DFT results

When Mo(CO)6 adsorbed on a full inhibitor layer of HCOOH (bound by HCOOH + OH* → CHO2* + H2O; 4.1 per nm²), less one molecule per cell, on amorphous SiO2 with 4.1 OH per nm² (1.45 nm² cell, gas at 10 Pa) is calculated with transition-state theory on r2SCAN+rVV10 (remark: not checked against measurements; one patch of a glass that a learned potential made; the slab has a lower form; with estimated vibrations), the lg θeq for molecular adsorption at 250 °C, with no reactions considered is -4.8.